| Crystal | System | Functional | Remark | ΔEB(Ga 1s, initial state) with respect to the pristine-film Ga average [eV] | Initial-state Ga 1s core-level shift (CLS) from the same atom's binding energy in the pristine structure [eV] |
|---|---|---|---|---|---|
| amorphous form of Ga2O3 | Ga atom (bonded to 4 O; 3.77 Å from the defect) at interstitial H (charge -1; as H on metal; nearest metals Ga at 1.6 Å, Ga at 2.5 Å, Ga at 2.6 Å, Ga at 2.8 Å and Ga at 3.7 Å) | r²SCAN | not checked against measurements; a learned potential made the glass; usually not the lowest form at this charge; includes a lasting rearrangement of the glass; without the cell's charged background, about 0.2 eV higher per unit of positive charge; with the core hole its sign may differ | -0.42 | -0.07 |
| amorphous phase of InGaZnO4 (3 K/ps quench) | Ga atom (bonded to 4 O; 2.40 Å from the defect) at interstitial H (charge +1; as a hydroxyl; nearest metals Zn at 2.3 Å, Ga at 2.4 Å, In at 2.5 Å, In at 2.8 Å and Zn at 3.0 Å) | r²SCAN | not checked against measurements; a learned potential made the glass; includes a lasting rearrangement of the glass; without the cell's charged background, about 0.2 eV higher per unit of positive charge; with the core hole its sign may differ | -0.08 | 0.07 |
| amorphous phase of In-Ga-Zn-O with 4:2:3 cation stoichiometry | Ga atom (bonded to 4 O; 2.31 Å from the defect) at interstitial H (charge -1; as a hydroxyl; nearest metals Ga at 2.3 Å, Zn at 2.5 Å, Zn at 2.5 Å, Zn at 2.5 Å and Ga at 2.6 Å) | r²SCAN | not checked against measurements; a learned potential made the glass; it may ionize in a larger cell; metals trap two of the electrons, and in HSE06 such forms are almost never as stable as charge +1; without the cell's charged background, about 0.2 eV higher per unit of positive charge; with the core hole its sign may differ | -0.14 | 0.20 |
| amorphous phase of In-Ga-Zn-O with 1:2:1 cation stoichiometry | Ga atom (with a share of the trapped electrons; neighbours O at 1.88, 1.91, 1.98 and 2.15 Å; nearest metal In at 2.79 Å; 3.64 Å from the defect) at interstitial H (charge -1; as a hydroxyl; nearest metals Zn at 2.5 Å, Zn at 2.5 Å, Zn at 2.5 Å, Ga at 3.2 Å and Ga at 3.2 Å) | r²SCAN | not checked against measurements; a learned potential made the glass; metals trap two of the electrons, and in HSE06 such forms are almost never as stable as charge +1; includes a lasting rearrangement of the glass; without the cell's charged background, about 0.2 eV higher per unit of positive charge; with the core hole its sign may differ | 0.21 | 0.50 |
| non-crystalline In-Ga oxide of metal composition In:Ga = 1:5 | Ga atom (bonded to 4 O; 2.68 Å from the defect) at interstitial H (charge +1; as a hydroxyl; nearest metals Ga at 2.3 Å, Ga at 2.6 Å, Ga at 2.6 Å, Ga at 2.7 Å and Ga at 2.9 Å) | r²SCAN | not checked against measurements; a learned potential made the glass; without the cell's charged background, about 0.2 eV higher per unit of positive charge; with the core hole its sign may differ | 0.06 | 0.13 |
| amorphous phase of In-Ga-Zn-O with 2:1:1 cation stoichiometry | Ga atom (bonded to 4 O; 3.98 Å from the defect) at an O vacancy (charge +2; the missing O was bonded to 1 In and 2 Ga; nearest metals In at 2.0 Å, Ga at 2.6 Å, Ga at 2.7 Å, Zn at 3.1 Å and Zn at 3.3 Å) | r²SCAN | not checked against measurements; a learned potential made the glass; without the cell's charged background, about 0.2 eV higher per unit of positive charge; with the core hole its sign may differ | -0.06 | 0.29 |
| amorphous In-Ga-Zn oxide (In:Ga:Zn = 10:1:1) | Ga atom (bonded to 5 O; 3.07 Å from the defect) at interstitial H (charge -1; as H on metal; nearest metals In at 1.8 Å, In at 1.9 Å, Ga at 3.1 Å, Ga at 3.3 Å and In at 3.3 Å) | r²SCAN | not checked against measurements; a learned potential made the glass; usually not the lowest form at this charge; includes a lasting rearrangement of the glass; without the cell's charged background, about 0.2 eV higher per unit of positive charge; with the core hole its sign may differ | 0.07 | 0.41 |
| amorphous phase of In-Ga-Zn-O with 2:2:1 cation stoichiometry | Ga atom (neighbours O at 1.89, 1.95, 2.04 and 2.04 Å; H at 1.58 Å; nearest metal Ga at 2.89 Å; 1.58 Å from the defect) at interstitial H (charge -1; as H on metal; nearest metals Ga at 1.6 Å, In at 2.7 Å, Zn at 2.8 Å, In at 3.1 Å and Ga at 3.5 Å) | r²SCAN | not checked against measurements; a learned potential made the glass; usually not the lowest form at this charge; includes a lasting rearrangement of the glass; without the cell's charged background, about 0.2 eV higher per unit of positive charge; with the core hole its sign may differ | 0.00 | 0.10 |
| amorphous phase of In-Ga-Zn-O with 1:3:2 cation stoichiometry | Ga atom (bonded to 5 O; 3.84 Å from the defect) at an O vacancy holding one H (charge +1; as H on metal; the missing O was bonded to 2 In, 1 Ga and 1 Zn; nearest metals In at 2.1 Å, In at 2.2 Å, Ga at 2.2 Å, Zn at 2.6 Å and Zn at 3.6 Å) | r²SCAN | not checked against measurements; a learned potential made the glass; without the cell's charged background, about 0.2 eV higher per unit of positive charge; with the core hole its sign may differ | 0.47 | 0.09 |
| amorphous Ga-Zn oxide (Ga:Zn = 1:2) | Ga atom (bonded to 4 O; 3.84 Å from the defect) at interstitial H (charge +1; as a hydroxyl; nearest metals Ga at 2.4 Å, Zn at 2.5 Å, Zn at 2.5 Å, Zn at 2.6 Å and Zn at 2.8 Å) | r²SCAN | not checked against measurements; a learned potential made the glass; includes a lasting rearrangement of the glass; without the cell's charged background, about 0.2 eV higher per unit of positive charge; with the core hole its sign may differ | -0.28 | 0.07 |
| amorphous phase of In-Ga-Zn-O with 3:1:2 cation stoichiometry | Ga atom (bonded to 5 O; 2.40 Å from the defect) at an O vacancy (charge +2; the missing O was bonded to 2 In and 1 Ga; nearest metals Ga at 2.4 Å, In at 2.6 Å, Ga at 3.2 Å, In at 3.3 Å and Zn at 3.4 Å) | r²SCAN | not checked against measurements; a learned potential made the glass; without the cell's charged background, about 0.2 eV higher per unit of positive charge; with the core hole its sign may differ | 0.07 | 0.22 |
| non-crystalline Ga-Zn oxide of metal composition Ga:Zn = 5:1 | Ga atom (with a share of the trapped electrons; neighbours O at 1.92, 2.07 and 2.16 Å; H at 1.70 Å; nearest metal Ga at 2.54 Å; 1.17 Å from the defect) at an O vacancy holding one H (charge -1; as H on metal; the missing O was bonded to 2 Ga and 1 Zn; nearest metals Ga at 1.2 Å, Ga at 1.8 Å, Zn at 2.5 Å, Ga at 3.3 Å and Ga at 3.3 Å) | r²SCAN | not checked against measurements; a learned potential made the glass; metals trap two of the electrons, and in HSE06 such forms are almost never as stable as charge +1; without the cell's charged background, about 0.2 eV higher per unit of positive charge; with the core hole its sign may differ | 0.00 | -0.13 |
| amorphous phase of In-Ga-Zn-O with 1:4:1 cation stoichiometry | Ga atom (bonded to 5 O; 2.83 Å from the defect) at an O vacancy holding one H (charge +1; as H on metal; the missing O was bonded to 3 Ga; nearest metals Ga at 1.8 Å, Ga at 2.3 Å, Ga at 2.8 Å, Ga at 3.0 Å and Ga at 3.1 Å) | r²SCAN | not checked against measurements; a learned potential made the glass; without the cell's charged background, about 0.2 eV higher per unit of positive charge; with the core hole its sign may differ | 0.07 | -0.09 |
| non-crystalline In-Ga oxide of metal composition In:Ga = 1:2 | Ga atom (bonded to 5 O; 3.60 Å from the defect) at an O vacancy holding two H (charge +2; as one H on metal and a hydroxyl; the missing O was bonded to 4 Ga; nearest metals Ga at 1.8 Å, Ga at 2.0 Å, Ga at 2.2 Å, Ga at 2.2 Å and Ga at 3.3 Å) | r²SCAN | not checked against measurements; a learned potential made the glass; without the cell's charged background, about 0.2 eV higher per unit of positive charge; with the core hole its sign may differ | 0.31 | 0.29 |
| non-crystalline In-Ga oxide of metal composition In:Ga = 2:1 | Ga atom (bonded to 6 O; 3.69 Å from the defect) at interstitial H (charge +1; as a hydroxyl; nearest metals Ga at 2.5 Å, Ga at 2.6 Å, Ga at 2.6 Å, In at 2.8 Å and In at 2.9 Å) | r²SCAN | not checked against measurements; a learned potential made the glass; without the cell's charged background, about 0.2 eV higher per unit of positive charge; with the core hole its sign may differ | -0.12 | 0.00 |
| amorphous phase of In-Ga-Zn-O with 2:1:2 cation stoichiometry | Ga atom (bonded to 5 O; 3.36 Å from the defect) at an O vacancy (charge 0; the missing O was bonded to 2 In and 2 Zn; nearest metals Zn at 1.6 Å, Zn at 1.7 Å, In at 1.9 Å, In at 2.6 Å and Ga at 3.4 Å) | r²SCAN | not checked against measurements; a learned potential made the glass; with the core hole its sign may differ | -0.12 | -0.10 |
| amorphous In-Ga-Zn oxide (In:Ga:Zn = 1:1:4) | Ga atom (neighbours O at 1.82, 1.83 and 1.85 Å; H at 1.68 Å; nearest metal Zn at 2.91 Å; 1.68 Å from the defect) at an O vacancy holding one H (charge +1; as H on metal; the missing O was bonded to 1 Ga and 2 Zn; nearest metals Ga at 1.7 Å, Zn at 1.9 Å, Zn at 2.9 Å, Ga at 3.4 Å and Zn at 3.4 Å) | r²SCAN | not checked against measurements; a learned potential made the glass; without the cell's charged background, about 0.2 eV higher per unit of positive charge; with the core hole its sign may differ | 0.77 | 0.70 |
| amorphous In-Ga-Zn oxide (In:Ga:Zn = 2:3:1) | Ga atom (bonded to 5 O; 3.50 Å from the defect) (the lower in shift of 2 such) at an O vacancy (charge 0; the missing O was bonded to 1 In and 2 Ga; nearest metals Ga at 1.5 Å, Ga at 1.5 Å, In at 2.3 Å, Ga at 2.7 Å and Ga at 3.5 Å) | r²SCAN | not checked against measurements; a learned potential made the glass; with the core hole its sign may differ | -0.16 | 0.37 |
| non-crystalline In-Ga oxide of metal composition In:Ga = 1:1 | Ga atom (bonded to 4 O; 2.85 Å from the defect) at interstitial H (charge +1; as a hydroxyl; nearest metals Ga at 2.3 Å, Ga at 2.3 Å, Ga at 2.5 Å, Ga at 2.9 Å and In at 3.2 Å) | r²SCAN | not checked against measurements; a learned potential made the glass; without the cell's charged background, about 0.2 eV higher per unit of positive charge; with the core hole its sign may differ | 0.09 | 0.36 |
| non-crystalline Ga-Zn oxide of metal composition Ga:Zn = 1:5 | Ga atom (bonded to 4 O; to 5 O without the defect; 2.37 Å from the defect) at an O vacancy holding one H (charge +1; as H on metal; the missing O was bonded to 1 Ga and 3 Zn; nearest metals Zn at 1.5 Å, Zn at 2.1 Å, Zn at 2.1 Å, Ga at 2.4 Å and Zn at 3.4 Å) | r²SCAN | not checked against measurements; a learned potential made the glass; without the cell's charged background, about 0.2 eV higher per unit of positive charge; with the core hole its sign may differ | 0.09 | 0.21 |
| amorphous phase of In-Ga-Zn-O with 5:1:6 cation stoichiometry | Ga atom (bonded to 4 O; 3.32 Å from the defect) at interstitial H (charge +1; as a hydroxyl; nearest metals Zn at 2.6 Å, Zn at 2.6 Å, In at 2.6 Å, Zn at 2.8 Å and Zn at 2.8 Å) | r²SCAN | not checked against measurements; a learned potential made the glass; includes a lasting rearrangement of the glass; without the cell's charged background, about 0.2 eV higher per unit of positive charge; with the core hole its sign may differ | 0.37 | 0.04 |
| amorphous In-Ga-Zn oxide (In:Ga:Zn = 1:1:2) | Ga atom (bonded to 4 O; 2.83 Å from the defect) at interstitial H (charge +1; as a hydroxyl; nearest metals Ga at 2.4 Å, Zn at 2.6 Å, Zn at 2.8 Å, Ga at 2.8 Å and In at 3.0 Å) | r²SCAN | not checked against measurements; a learned potential made the glass; without the cell's charged background, about 0.2 eV higher per unit of positive charge; with the core hole its sign may differ | -0.26 | 0.10 |
| non-crystalline In-Ga oxide of metal composition In:Ga = 3:1 | Ga atom (bonded to 6 O; to 5 O without the defect; 2.59 Å from the defect) at an O vacancy holding two H (charge +2; as one H on metal and a hydroxyl; the missing O was bonded to 3 In; nearest metals In at 1.8 Å, In at 2.2 Å, In at 2.3 Å, In at 3.7 Å and In at 3.7 Å) | r²SCAN | not checked against measurements; a learned potential made the glass; without the cell's charged background, about 0.2 eV higher per unit of positive charge; with the core hole its sign may differ | 0.17 | 0.29 |
| amorphous phase of In-Ga-Zn-O with 4:1:1 cation stoichiometry | Ga atom (bonded to 4 O; 3.84 Å from the defect) at an O vacancy holding one H (charge +1; as H on metal; the missing O was bonded to 3 In and 1 Zn; nearest metals In at 2.0 Å, In at 2.2 Å, Zn at 2.3 Å, In at 2.4 Å and Zn at 3.2 Å) | r²SCAN | not checked against measurements; a learned potential made the glass; without the cell's charged background, about 0.2 eV higher per unit of positive charge; with the core hole its sign may differ | 0.28 | 0.06 |